DFT results

According to DFT (r2SCAN), the (010) facet of orthorhombic La₃Ni₃Si₇ [Amm2] (non-spin-polarized) has a work function φ of 3.74 eV.

At the hybrid DFT (HSE06) level, orthorhombic Cs₂TiTe₃ [Cmcm] shows a calculated smallest valence-to-conduction band separation at the same k-point of 1.16 eV.